Task: estimate the r2SCAN+rVV10 result for the etch step CH3Cl(g) → CH3 (on 1 O) + Cl (on 1 Ge) (CH3Cl breaking its C-Cl bond) on bare (110)-oriented rutile GeO₂ surface (1.07 nm² slab model) (remark: sensitive to the slab's thickness).
Answer: change in the cell's outward dipole (with the products adsorbed, from the surface before the step) 0.29 e Å

Q: What does r²SCAN give for an O atom (of a hydroxyl; neighbours In at 2.18 Å (which has 5 O), In at 2.26 Å (6 O), In at 2.26 Å (6 O); H at 1.032 Å; 1.03 Å from the defect) at interstitial H (charge +1; as a hydroxyl; nearest metals In at 2.4 Å, Zn at 2.5 Å, In at 2.6 Å, In at 2.7 Å and In at 3.0 Å) in amorphous In-Ga-Zn oxide (In:Ga:Zn = 5:1:6) (remark: such values missed their lab check; a learned potential made the glass)?
A: The quadrupole coupling C_Q of ¹⁷O is 4.40 MHz and the field-gradient asymmetry η is 0.46.

Q: What does PBEsol ΔSCF on HSE06 geometries give for a Si atom (bonded to 4 Si at 2.34 to 2.43 Å; 2.3 Å from the defect's centre; 2.0 Å into the Si from the interface) at a Si vacancy (charge -1; spin moment 1 μB; 3.4 Å into the Si from the interface) in a stack of pseudomorphic Si0.5Ge0.5 on Si(001) (remark: atoms' shifts narrowly missed their lab check; one small model of the interface; atoms move off their sites; the frozen core made Si's shifts 12% too large in test molecules)?
A: The initial-state part of the Si 2p shift (relative to the same atom without the defect) is -0.24 eV and the final-state (screening) part of the Si 2p shift (relative to the same atom without the defect) is -0.10 eV.

Task: estimate the rev-vdW-DF2 result for atomic Cl adsorbed on Ni/Si-terminated NiSi(111) precovered with 7.8 Ni per nm² (1.16 nm² cell).
Answer: net Bader charge on the adsorbate -0.51 e, work function change on adsorption 0.29 eV and highest harmonic wavenumber of the adsorbate 264 cm-1

Q: What does HSE06 give for substitutional Os on the Al site in alpha-Al₂O₃ [R3̄c] (charge +3, spin 1, about C1 symmetry, nucleus: O with 1 Os at 1.90 Å and 3 Al at 1.91 to 2.10 Å, 1.9 Å from the atom with the most spin)?
A: The net p spin on the atom (in its PAW sphere) is 0.143 electrons.

Q: What does RPBE//rev-vdW-DF2 give for Al-terminated Al₃Ta(110) with 17.2 F per nm² preadsorbed plus a further adsorbed F atom (lateral cell area: 1.4 nm²) (remark: the same calculation in rev-vdW-DF2 missed its lab check on clean surfaces; the surface itself rearranges; the layer rearranges into a lower form than its reference; the layer has a lower arrangement that the search missed; may include a further rebuilding of the surface; the layer is metastable)?
A: The adsorption energy (negative if bound) is -4.06 eV and the change in adsorption energy from the clean surface (positive if weaker) is 1.06 eV.

Q: What does r²SCAN give for an In atom (bonded to 6 O; 3.21 Å from the defect) at interstitial H (charge +1; as a hydroxyl; nearest metals Ga at 2.5 Å, In at 2.6 Å, Ga at 2.6 Å, In at 2.6 Å and Ga at 2.7 Å) in amorphous In-Ga oxide (In:Ga = 1:5) (remark: such values missed their lab check, which had only other elements; a learned potential made the glass)?
A: The quadrupole coupling C_Q of ¹¹⁵In is 218 MHz and the field-gradient asymmetry η is 0.68.

Q: What does r2SCAN ΔSCF give for an O atom (neighbours Ga at 1.85 Å (which has 4 O), Ga at 1.86 Å (4 O), In at 2.11 Å (5 O)) in indium gallium oxide (amorphous, 1 In per 2 Ga) (melt-quench model no. 8, without defects) (remark: not checked against measurements; a learned potential made the glass)?
A: The core-level O 1s binding-energy shift (relative to its element's mean in the defect-free film) is 0.39 eV.

Task: estimate the DD-PBE0 on HSE06 geometries result for substitutional Co on the La site in A-La₂O₃ (charge +2, spin 3, about Cs symmetry, nucleus: O with 1 Co at 1.79 Å and 3 La at 2.61 to 2.77 Å, 1.79 Å from the atom with the most spin) (remark: a lower, rearranged state exists).
Answer: isotropic ¹⁷O hyperfine coupling a -11.2 MHz, axial ¹⁷O hyperfine coupling b (A∥ = a + 2b) 1.85 MHz, quadrupole coupling eQVzz/h of ¹⁷O 2.19 MHz and net spin on the atom (in its Voronoi cell) 0.454 electrons

Q: What does r²SCAN give for a freestanding (001) thin film (t = 0.45 nm) of Cu₃Al [Pmmn] (a shorter than b, 4 atomic layers, Al/Cu-terminated on both faces, cut 0.77 Å above the next Cu layer, 300 K, current along [010]) (remark: not checked against measurements)?
A: The ballistic conductance per width (Fermi level shifted by -0.2 eV) is 7.56 G₀/nm, the ballistic conductance per width (Fermi level shifted by -0.1 eV) is 7.92 G₀/nm, the ballistic conductance per width (Fermi level shifted by +0.1 eV) is 8.42 G₀/nm and the ballistic conductance per width (Fermi level shifted by +0.2 eV) is 7.99 G₀/nm.

Task: estimate the HSE06 + one-dimensional multiphonon theory result for substitutional Sc on the Ti site in anatase (TiO₂) (spin-polarized, total moment 1 μB at charge state 0 and 0 μB at charge state -1) (remark: the same atoms are lower as another defect; the host also self-traps holes; from an extrapolated curve; near or past the s-wave limit, so it only shows fast capture; such values missed their lab check badly, and real capture can be far faster).
Answer: direct multiphonon capture cross-section at 300 K (hole capture at charge -1) 1.7e-14 cm², direct multiphonon capture cross-section at 150 K (hole capture at charge -1) 2.8e-14 cm², direct multiphonon capture cross-section at 450 K (hole capture at charge -1) 1.3e-14 cm², direct multiphonon capture coefficient at 300 K (hole capture at charge -1) 1.6e-07 cm³/s and activation energy of the capture cross-section near 300 K (hole capture at charge -1) -0.02 eV

Task: estimate the r2SCAN-D4/SMD//B3LYP-D4 result for the rupture of the Si–N linkage upon H₂PO₄⁻ attack on Si(NHSiH₃)₂(NH₂)–NHSiH₃ (a molecular model of silicon nitride) in aqueous media (extra explicit waters: 3, etchant: 1 M, mechanism: associative) (remark: this method missed its lab check).
Answer: Gibbs energy of the product complex relative to the separated reactants (25 °C) -26.2 kJ/mol